First-principles data

1. ferroelectric orthorhombic hafnium oxide, H replacing O, site 4a at 0.23 0.96 0.75: HSE06 (remark: further charges may be stable) transition level above valence band (+1/-1) 4.94 eV, transition level below conduction band (+1/-1) 1.14 eV